Simulation summary

## amorphous InGaZnO4 of low density (5.53 g/cm³), O atom (neighbours Ga at 1.88 Å (which has 4 O), Zn at 1.96 Å (4 O), In at 2.40 Å (6 O), In at 2.41 Å (6 O)), defect-free, quenched sample 3
LAK ΔSCF on r²SCAN geometries results
remark: not checked against measurements; a learned potential made the glass
oxygen 1s core-level binding energy minus its mean value in the film without defects: -0.22 eV

## am-Ga2O3, O atom (neighbours Ga at 1.83 Å (which has 4 O), Ga at 1.88 Å (4 O), Ga at 2.01 Å (5 O)), defect-free, quenched sample 4
r²SCAN ΔSCF results
remark: not checked against measurements; a learned potential made the glass
oxygen 1s core-level binding energy minus its mean value in the film without defects: 0.37 eV

## fluorinated wurtzite ZnO(10-10), with 11.9 F per nm², O atom (in CHO2; bonded to C, and to 2 Zn of the surface) of reacted HCOOH (split into CHO2 (on Zn) and H (on O)), coverage 0.75 per nm²
r²SCAN ΔSCF on r²SCAN+rVV10 geometries results
remark: not checked against measurements; the surface is metastable, as it has a lower form; other products may be lower
ΔBE(O 1s) vs. O bonded to C in HCOOH(g): -0.03 eV
initial-state part of BE(O 1s) − BE(1s of C-bonded O in HCOOH gas): 2.12 eV
final-state term of ΔBE(O 1s) vs. gas-phase HCOOH (reference O bonded to C): -2.15 eV

## a-HfO2-coated a-SiO2, O atom (bonded to 3 Hf at 2.02 to 2.11 Å; 2.0 Å from the defect's centre; 3.4 Å into the amorphous HfO2 from the interface) at an O vacancy (charge +1; spin moment 1 μB; 2.7 Å into the amorphous HfO2 from the interface) in a stack
HSE06 ΔSCF results
remark: atoms' shifts narrowly missed their lab check; one small model of the interface; the mean of any spin-split line; includes a wider rearrangement of the stack
O 1s BE shift vs. the same atom without the defect: 0.50 eV